Computed values

When Al3Ru on an a-ZrO2 substrate is calculated with r2SCAN with HSE06 band edges (remark: a learned potential made the glass; doubtful), the p-type Schottky barrier is 4.282 eV.

We ran HSE06 + spin-orbit coupling on the CdSeTe (Te content 50%)/CdS0.1875Se0.0625Te0.75 interface on a (110) MgTe substrate and found that its barrier height for electrons going from CdSe0.5Te0.5 to CdS0.1875Se0.0625Te0.75 is 0.143 eV, its barrier height for holes going from CdSe0.5Te0.5 to CdS0.1875Se0.0625Te0.75 is -0.099 eV, its calculated Eg(CdSe0.5Te0.5) is 1.037 eV and its calculated Eg(CdS0.1875Se0.0625Te0.75) is 1.081 eV.

When a film of P6_3/mmc indium monoselenide (0001) on Immm Na2PtO2(001) is calculated with r2SCAN+rVV10 with HSE06 band edges, the barrier height for holes going from InSe to Na2PtO2 is -0.74 eV and the barrier height for electrons going from Na2PtO2 to InSe is -2.81 eV.

When crystalline HfLu on an a-ZrO2 substrate is calculated with DFT-r2SCAN (remark: a learned potential made the glass), the vacuum work function of the separated metal slab is 3.518 eV and the unrelaxed Wad is 5.022 J/m^2.

When Fm-3m TiN(100) on R-3m RbLuSe2(10-14) is calculated with r2SCAN+rVV10, the shortest interatomic distance across the interface is 2.35 Å and the interface dipole potential is 0.00 eV.

When a film of F-43m cadmium selenide (110) on I4_1/amd zirconium silicate (100) is calculated with r2SCAN+rVV10 with HSE06 band edges, the barrier height for holes going from CdSe to ZrSiO4 is 2.79 eV and the barrier height for electrons going from ZrSiO4 to CdSe is -2.31 eV.

When a P-6m2 molybdenum monocarbide (11-20) contact to C2/c niobium pentoxide (100) is calculated with r2SCAN+rVV10 with HSE06 band edges (remark: this method failed a lab check: a barrier's change between two metals on one substrate), the n-type Schottky barrier is 0.26 eV and the p-type Schottky barrier is 3.85 eV.

We ran r2SCAN+rVV10 with HSE06 band edges on an Im-3m niobium(111) contact to P6_3/mmc indium monoselenide (0001) (remark: this method failed a lab check: a barrier's change between two metals on one substrate) and found that its n-type Schottky barrier is 0.65 eV and its p-type Schottky barrier is 0.47 eV.

When a film of P-4m2 AlInAs2(112) [zincblende (110)] on P-4m2 InGaP2(112) [zincblende (110)], fit 2 is calculated with r2SCAN+rVV10, the ideal work of adhesion is 1.77 J/m^2, the shortest interatomic distance across the interface is 2.37 Å and the interface dipole energy is -0.08 eV.

When the aluminum nitride/AlGaN (Al content 6.25%) interface on a (0001) AlN substrate is calculated with HSE06 + spin-orbit coupling (remark: this method failed a lab check: barrier for holes), the barrier height for holes going from AlN to Al0.0625Ga0.9375N is -0.837 eV.

We ran r2SCAN+rVV10 on Ni(001) on Sc2Si2O7(110) (thortveitite structure) (remark: this method failed a lab check: a work of adhesion's change between two substrates) and found that its separation work is 1.26 J/m^2, its work of adhesion (capped at twice the metal surface energy) is 1.26 J/m^2 and its Young–Dupré contact angle is 125 °.

When a film of F-43m aluminum phosphide (100) on F-43m copper(I) chloride (100), fit 2 is calculated with DFT-HSE06 (remark: this method missed its lab check), the barrier height for holes going from AlP to CuCl is -0.46 eV and the barrier height for electrons going from CuCl to AlP is -0.55 eV.

When B incorporated on Ga or In sites at the In0.25Ga0.75As/GaAs(001) heterojunction interface (areal density 1.56 × 10¹⁴ cm⁻²) is calculated with DFT-r2SCAN, the substitutional impurity energy on the gallium site in the bulk region of In0.25Ga0.75As, referenced to the principal interface site is 0.08 eV and the substitutional impurity energy on the indium site in the bulk region of In0.25Ga0.75As, referenced to the principal interface site is 0.00 eV.

When an Y5Si3/In2AsP(001) Schottky contact is calculated with DFT-r2SCAN, the interfacial energy is -1.38 J/m^2.

We ran DFT-r2SCAN on a-SiO2/largely crystalline HfO2 with a dipole layer of mixed oxide, 75% Pb plus 25% Sc (remark: a learned potential made the glass) and found that its Vth shift is -0.781 V, its additional thickness is 2.823 Å and its energy per cation with respect to the bulk crystalline oxide is -0.283 eV.

We ran DFT-r2SCAN on an Ag3Sn/zinc oxide (000-1) Schottky contact and found that its interfacial energy is 0.92 J/m^2.

When P-4m2 CdZnTe2(100) [zincblende (110)] on F-43m ScPdSb(110) is calculated with r2SCAN+rVV10 with HSE06 band edges, the barrier height for holes going from CdZnTe2 to ScPdSb is -1.46 eV and the barrier height for electrons going from ScPdSb to CdZnTe2 is -0.33 eV.

We ran r2SCAN with HSE06 band edges on an Yb3Ge5/AlGaN2(0001) Schottky contact (remark: this method failed its lab check) and found that its n-type Schottky barrier is 1.33 eV and its p-type Schottky barrier is 2.85 eV.

When a film of P-4m2 AlGaAs2(100) [zincblende (110)] on F-43m zinc selenide (110) is calculated with r2SCAN+rVV10 with HSE06 band edges (remark: not checked against measurements), the barrier height for holes going from AlGaAs2 to ZnSe is 0.91 eV and the barrier height for electrons going from ZnSe to AlGaAs2 is 0.32 eV.

When the 4H-SiC–a-Al0.8Ca0.2O1.4 interface is calculated with dielectric-dependent PBE0 (remark: a learned potential made the glass), the calculated dielectric film band gap (Eg) is 6.984 eV.

We ran DFT-r2SCAN on crystalline CrNb on amorphous ZrO2 with 2 O/nm² between them (remark: a learned potential made the glass) and found that its vacuum work function of the separated metal slab is 4.531 eV and its unrelaxed Wad is 3.403 J/m^2.

We ran r2SCAN+rVV10 with HSE06 band edges on I-42d ZnSnAs2(110) on P-4m2 InGaAs2(100) [zincblende (110)] (remark: not checked against measurements) and found that its barrier height for holes going from ZnSnAs2 to InGaAs2 is -0.01 eV and its barrier height for electrons going from InGaAs2 to ZnSnAs2 is 0.07 eV.

When a film of P-3m1 SrMg2Sb2(0001) on Pnma neodymium(III) sulfide (101) is calculated with r2SCAN+rVV10, the ideal work of separation (W_sep) is 0.71 J/m^2, the shortest interatomic distance across the interface is 2.55 Å and the interface dipole potential is 0.41 eV.

When the gold(111)/sodium oxide (110) interface is calculated with r2SCAN+rVV10 (remark: this method failed a lab check: a work of adhesion's change between two substrates), the separation work is 1.05 J/m^2, the work of adhesion (capped at twice the metal surface energy) is 1.05 J/m^2 and the Young–Dupré contact angle is 98 °.